{"compound": "PaBaRbSe₄", "space_group": "I4mm, no. 107", "method": "r2SCAN+rVV10", "density-of-states mass of conduction electrons [m₀]": 9.7, "NC (300 K) [cm⁻³]": 7.5e+20, "spacing of the two lowest CBs [eV]": 0.00, "hole effective mass mh* [m₀]": 0.75, "mh* (DOS) [m₀]": 1.2, "valence band effective density of states Nv at room temperature [cm⁻³]": 3.4e+19}
{"compound": "GaNiTa", "space_group": "F-43m, no. 216", "method": "DFT (r2SCAN)", "density-of-states mass of conduction electrons [m₀]": 1.2, "NC (300 K) [cm⁻³]": 3.5e+19, "spacing of the two lowest CBs [eV]": 1.09, "hole effective mass mh* [m₀]": 0.32, "mh* (DOS) [m₀]": 1.2, "valence band effective density of states Nv at room temperature [cm⁻³]": 3.2e+19}
{"compound": "Zr₂HfSe₆", "space_group": "P-3m1, no. 164", "method": "r2SCAN+rVV10", "density-of-states mass of conduction electrons [m₀]": 1.9, "NC (300 K) [cm⁻³]": 6.4e+19, "spacing of the two lowest CBs [eV]": 0.07, "hole effective mass mh* [m₀]": 0.54, "mh* (DOS) [m₀]": 2.0, "valence band effective density of states Nv at room temperature [cm⁻³]": 7e+19}
{"compound": "CrSbO₅", "space_group": "C2/c, no. 15", "method": "r2SCAN+U", "density-of-states mass of conduction electrons [m₀]": 4.0, "NC (300 K) [cm⁻³]": 2e+20, "energy offset of the next same-spin conduction band [eV]": 0.05, "hole effective mass mh* [m₀]": 4.5, "mh* (DOS) [m₀]": 5.3, "valence band effective density of states Nv at room temperature [cm⁻³]": 3e+20}
{"compound": "UAmO4", "space_group": "R-3m", "method": "r2SCAN+U", "density-of-states mass of conduction electrons [m₀]": 4.6, "NC (300 K) [cm⁻³]": 2.5e+20, "energy offset of the next same-spin conduction band [eV]": 0.03, "energy offset to the CBM of the other spin channel [eV]": 0.54, "hole effective mass mh* [m₀]": 3.4, "mh* (DOS) [m₀]": 3.4}
{"compound": "VTl₂Br₅Cl", "space_group": "I4mm, no. 107", "method": "r2SCAN+U+rVV10", "density-of-states mass of conduction electrons [m₀]": 2.5, "NC (300 K) [cm⁻³]": 9.8e+19, "energy offset of the next same-spin conduction band [eV]": 0.03, "hole effective mass mh* [m₀]": 1.3, "mh* (DOS) [m₀]": 2.3, "valence band effective density of states Nv at room temperature [cm⁻³]": 9e+19}
{"compound": "MgSrBaF₆", "space_group": "P-31c, no. 163", "method": "DFT (r2SCAN)", "density-of-states mass of conduction electrons [m₀]": 0.55, "NC (300 K) [cm⁻³]": 1e+19, "spacing of the two lowest CBs [eV]": 1.30, "hole effective mass mh* [m₀]": 11, "mh* (DOS) [m₀]": 7.6, "valence band effective density of states Nv at room temperature [cm⁻³]": 5.2e+20}
{"compound": "ScYLa₂Se₆", "space_group": "P2₁/c, no. 14", "method": "r2SCAN+rVV10", "density-of-states mass of conduction electrons [m₀]": 1.8, "NC (300 K) [cm⁻³]": 5.9e+19, "spacing of the two lowest CBs [eV]": 0.00, "hole effective mass mh* [m₀]": 0.50, "mh* (DOS) [m₀]": 0.62, "valence band effective density of states Nv at room temperature [cm⁻³]": 1.2e+19}
{"compound": "Ge3N4", "space_group": "I-43d", "method": "DFT (r2SCAN)", "density-of-states mass of conduction electrons [m₀]": 0.23, "NC (300 K) [cm⁻³]": 2.7e+18, "spacing of the two lowest CBs [eV]": 1.19, "hole effective mass mh* [m₀]": 1.9, "mh* (DOS) [m₀]": 23, "valence band effective density of states Nv at room temperature [cm⁻³]": 2.8e+21}
{"compound": "C₁₂H₂₀O₅", "space_group": "C2, no. 5", "method": "r2SCAN+rVV10", "density-of-states mass of conduction electrons [m₀]": 6.8, "NC (300 K) [cm⁻³]": 4.5e+20, "spacing of the two lowest CBs [eV]": 0.01, "hole effective mass mh* [m₀]": 4.8, "mh* (DOS) [m₀]": 4.8, "valence band effective density of states Nv at room temperature [cm⁻³]": 2.7e+20}
{"compound": "Ag9AlS6", "space_group": "P1", "method": "DFT (r2SCAN)", "density-of-states mass of conduction electrons [m₀]": 0.14, "NC (300 K) [cm⁻³]": 1.4e+18, "spacing of the two lowest CBs [eV]": 2.38, "hole effective mass mh* [m₀]": 1.5, "mh* (DOS) [m₀]": 2.4, "valence band effective density of states Nv at room temperature [cm⁻³]": 9.5e+19}
{"compound": "perovskite InCoO₃", "space_group": "Pnma, no. 62", "method": "r2SCAN+U", "density-of-states mass of conduction electrons [m₀]": 3.5, "NC (300 K) [cm⁻³]": 1.6e+20, "spacing of the two lowest CBs [eV]": 0.00, "hole effective mass mh* [m₀]": 2.6, "mh* (DOS) [m₀]": 4.4, "valence band effective density of states Nv at room temperature [cm⁻³]": 2.3e+20}